- MgO in Fm-3m, +1.5% shear strain between [001] and [110]: PBEsol lowest zone-center optical phonon frequency (negative if imaginary) 387.0 1/cm
- PdRhBa2 in R3m, +1.5% uniaxial strain along [1-100]: PET-OMAD-S (machine-learned potential) lowest zone-center optical phonon frequency (negative if imaginary) 46.42 1/cm
- Al2GaScN4 in P-42m, +1.5% biaxial strain in the (001) plane: r2SCAN lowest zone-center optical phonon frequency (negative if imaginary) 209.3 1/cm, direction-averaged lattice contribution to the thermal conductivity at 300 K 67.43 W m-1 K-1, phonon thermal conductivity κph in the plane normal to c at 300 K 68.29 W m-1 K-1, c-axis κ_lat at 300 K 65.71 W m-1 K-1, average lattice thermal conductivity of the isotopically pure crystal at 300 K 68.98 W m-1 K-1
- Ag2PdNiO4 in P2/m, +2% biaxial strain in the (001) plane: BEEF-vdW lowest zone-center optical phonon frequency (negative if imaginary) 39.36 1/cm
- Mg2STe in P3m1, -1% uniaxial strain along [0001]: PET-OMat-S (machine-learned potential) lowest zone-center optical phonon frequency (negative if imaginary) 30.44 1/cm
- SrIn2SnO6 in R3, on the lattice of CaIn2SnO6: PBEsol lowest zone-center optical phonon frequency (negative if imaginary) 120.7 1/cm, direction-averaged optical dielectric constant 4.486, isotropically averaged refractive index n(λ → ∞) 2.118, extraordinary minus ordinary refractive index -0.048
- AuAg4 in I4/m, at 10 GPa: PET-OMat-S (machine-learned potential) lowest zone-center optical phonon frequency (negative if imaginary) 99.62 1/cm
- RhNb in P4/mmm, -0.8% biaxial strain in the (100) plane: BEEF-vdW lowest zone-center optical phonon frequency (negative if imaginary) 153.8 1/cm